Calculated properties

Calculations on C10H14Cl2N2O2Pd (P-1) with r2SCAN+rVV10 shifted to the HSE06 gap yield a static index of refraction (electronic only) of 1.75, a high-frequency dielectric constant of 3.06, a refractive index at 589 nm of 1.78, a long-wavelength birefringence of 0.140, a birefringence (λ = 589 nm) of 0.149 and a νd of 32.